{"formula": "Cu4Zn2Si2Se7S", "sg": "Pm", "xc": "HSE", "computed bandgap energy [eV]": 1.79}
{"formula": "tetragonal NaCdAsO4", "sg": "I-4", "case": "constrained to the NaZnAsO4 lattice", "xc": "GGA-PBEsol", "remark": "without LO-TO splitting", "highest optical phonon frequency at Γ [cm⁻¹]": 792}
{"formula": "triclinic Ba2LaRuO6", "sg": "P-1", "case": "(100) in-plane biaxial strain of +1%", "xc": "HSE", "remark": "not the ground state", "longest Ba bond length in the first coordination shell [Å]": 3.305, "out-of-plane strain normal to (100) [%]": -1.026}
{"formula": "rhombohedral RbMg4Sb3", "sg": "R-3m", "xc": "evGW0@r2SCAN", "computed bandgap energy [eV]": 1.49}
{"formula": "rhombohedral Ga4SSe3Te2", "sg": "R3m", "xc": "MS-PBEl", "remark": "doubtful: it includes the strain energy of another functional's geometry", "enthalpy of formation [eV atom⁻¹]": -0.29}
{"formula": "rhombohedral LaAgIn2", "sg": "R3m", "xc": "GGA-PBEsol", "enthalpy of formation [eV atom⁻¹]": -0.36}
{"formula": "rhombohedral TiNiSi4", "sg": "R-3m", "xc": "r²SCAN", "remark": "doubtful", "Drude plasma frequency for light polarized in the basal plane [eV]": 2.983, "unscreened plasma frequency along c [eV]": 3.740, "out-of-plane (c-axis) ρλ product [10⁻¹⁶ Ω m²]": 17.85}
{"formula": "triclinic PdPt7In4", "sg": "P-1", "xc": "SevenNet-0 (machine-learned potential)", "modulus of rigidity (Hill average) [GPa]": 31.08, "Hill-averaged Young's modulus [GPa]": 87.83, "highest Γ-point phonon frequency of the simulation cell [cm⁻¹]": 163.0, "ΔE_mix vs. C2/m Pd2In and C2/m Pt2In [meV/atom]": -10.33, "VRH Poisson's ratio": 0.413, "polycrystalline P-wave velocity [km s⁻¹]": 3.678}
{"formula": "orthorhombic ordered Sn0.5Si0.5O2", "sg": "Cmmm", "xc": "r²SCAN", "minimum optical phonon frequency ω_min at the Γ point (imaginary modes negative) [cm⁻¹]": 149.3, "κ_l,avg (300 K) [W/(m·K)]": 30.04, "mean phonon thermal conductivity κ_ph at 300 K, excluding phonon-isotope scattering [W/(m·K)]": 31.25}
{"formula": "orthorhombic GaAl2P3", "sg": "C222", "xc": "vdW-DF3-opt2", "enthalpy of formation [eV atom⁻¹]": -0.57}
{"formula": "CaMgPd6", "sg": "P4/mmm", "xc": "SOGGA", "electronic density of states near the Fermi level (within about 0.2 eV) [states/eV per atom]": 0.941}
{"formula": "cubic Sr2AlNbO6", "sg": "Fm-3m", "xc": "HSE", "computed bandgap energy [eV]": 4.48}